Calculated properties

## Al4GdMn [Pmma]
DFT-r2SCAN results
formation energy per atom: -0.4 eV/atom